Calculated properties

crystal, space group, case, theory, remark, result
Cr3CN, "Cmcm, No. 63", "point defect P_N, 1 in 6", LDA, doubtful: it includes the strain energy of another functional's geometry, substitutional energy 3.69 eV
aluminum titanate, "Cmc21, No. 36", "point defect Si_Al (site 1 of 2), 1 in 12", HSE06, doubtful: it includes the strain energy of another functional's geometry, substitutional energy 1.90 eV
TaPt2, "I4/mmm, No. 139", "(1 1 0)-oriented surface, 9.5 Å film", HSE03+SOC, -, computed band-gap energy 0.00 eV
Ga2SSeTe, Cc, "(010) surface, 10.3 Å film", r2SCAN-L, -, E_vac − E_VBM 5.30 eV
Ir4Co, -, "film, in (0001) orientation,, about 11 Å thick ({111} on the underlying cubic axes), with Ru for the outermost Ir", r2SCAN, -, workfunction 5.16 eV
ZrNiAuAl, P-3m1, "(10-10) surface, 11.0 Å film", r2SCAN, -, average nearest-neighbor distance 2.537 Å; z_max − z_min of the slab's atomic positions 9.838 Å; shortest nearest-neighbor distance 2.445 Å
BaGa, "P63/mmc, No. 194", "(11-20)-oriented surface, 8.4 Å film", HSEsol, -, computed band-gap energy 0.00 eV
orthorhombic palladium monosilicide, -, "point defect Zn_Pd, 1 in 16", HSE06, -, substitutional energy 2.40 eV